Computed values

Calculations on phosphorus substituting for tellurium in CdTe (cadmium telluride) (charge -1, atom: Cd with 1 P at 2.51 Å and 3 Te at 2.90 Å, 2.5 Å from the defect) with DFT-r2SCAN yield a ground-state Bader charge of Cd of 0.60 e and a shift in the QTAIM atomic charge of Cd from its value in the defect-free crystal of 0.00 e.